DFT results

* lithium titanium sulfide LiTi2S4 (C2/m): r²SCAN D_calc 3.04 g/cm³, energy above the convex hull of competing phases -6 meV per atom, E_coh 4.86 eV per atom, total DOS at the Fermi energy 0.44 per eV per atom
* NpTc3C (Pm-3m): r²SCAN D_calc 12.47 g/cm³, E_coh 6.26 eV per atom, total DOS at the Fermi energy 0.601 per eV per atom
* potassium scandium technetium oxide K2ScTcO6 (Fm-3m): r²SCAN D_calc 4.16 g/cm³, energy above the convex hull of competing phases 80 meV per atom, E_coh 5.16 eV per atom
* K2GeO3 (Cmc21): PBEsol D_calc 3.06 g/cm³ [observed: K2GeO3 (phase not stated): density = 3.4 g/cm³ (294.65 K)]
* rubidium gallium oxide RbGaO2 (Pna21): r²SCAN D_calc 4.73 g/cm³, energy above the convex hull of competing phases 9 meV per atom, E_coh 4.32 eV per atom
* magnesium acetylide (MgC2) (P42/mnm): r²SCAN D_calc 2.10 g/cm³, energy above the convex hull of competing phases 310 meV per atom, E_coh 5.34 eV per atom [observed: density = 2.1 g/cm³ (tetragonal)]
* Nd2 O5 Se2 Ti2 (C2/m): r²SCAN D_calc 4.81 g/cm³, energy above the convex hull of competing phases 78 meV per atom
* intermetallic PtTl2Bi2 (P4bm): r2SCAN+rVV10 D_calc 12.43 g/cm³, energy above the convex hull of competing phases 67 meV per atom, E_coh 3.28 eV per atom, total DOS at the Fermi energy 0.42 per eV per atom
* Li2B3N3Br2 (P321): r2SCAN+rVV10 D_calc 2.59 g/cm³, energy above the convex hull of competing phases 33 meV per atom, E_coh 5.46 eV per atom
* thorium diselenide (ThSe2) (Amm2): rev-vdW-DF2 D_calc 8.52 g/cm³, energy above the convex hull of competing phases -65 meV per atom [observed: ThSe2 (Pnma): density = 8.5 g/cm³]
* Ca1 Cl6 Cs2 Ge1 (Fm-3m): r2SCAN+rVV10 D_calc 3.26 g/cm³, energy above the convex hull of competing phases 30 meV per atom, E_coh 3.69 eV per atom
* intermetallic Mg2Rh (I4/mmm): r2SCAN+rVV10 D_calc 5.03 g/cm³, energy above the convex hull of competing phases -29 meV per atom, E_coh 3.55 eV per atom, total DOS at the Fermi energy 0.30 per eV per atom